Formula; System; Method; Remark; Result
freestanding Hf₀.₅Zr₀.₅O₂ membrane with (1̄11) faces and 6 cation layers, derived from the monoclinic P21/c polymorph; Hf and Zr in alternate planes, with 2 H2O taken up on each face, doped with 1 Si for Hf per 44 Å² cell, dopants in the second cation layer at the face with the higher vacuum level before doping; PBEsol on r2SCAN+rVV10 geometries; not checked against measurements; ΔE_sol (reactant α-cristobalite, product m-HfO₂) 1.633 eV per Si
freestanding ZrO₂ membrane with (111) faces and 6 cation layers, derived from the monoclinic P21/c polymorph; bare, 1 Si_Zr per 49 Å² cell, dopants in the surface cation layer; PBEsol on r2SCAN+rVV10 geometries; not checked against measurements; "ΔE_sol (reactant α-cristobalite, product m-ZrO₂) 0.400 eV per Si; ΔE_vac(doped) − ΔE_vac(undoped) with ΔE_vac taken as dopant-side face minus far face 0.31 eV"